When strontium carbonate (SrCO3) (Ama2) is calculated with PBEsol, the calculated largest eigenvalue gap in the neighborhood of the Fermi level is 4.594 eV and the calculated E_gap (HOMO-LUMO) is 4.594 eV. When the (100) surface of MgCd2S2Se (Imm2) (10.4 Å film) is calculated with r2SCAN, the EA is 3.95 eV. When a neutral lanthanum vacancy in La3MoO6 (R-3) (40-atom supercell) is calculated with r2SCAN (remark: not the ground state), the total spin magnetic moment of the cell is 9 μB and the maximum atom-resolved spin moment is 1.712 μB. We ran GW (G0W0@r2SCAN) on a neutral O interstitial in SrMnTeO6 (P312) (27-atom cell) and found that its calculated largest eigenvalue gap in the neighborhood of the Fermi level is 3.518 eV and its calculated E_gap (HOMO-LUMO) is 3.518 eV.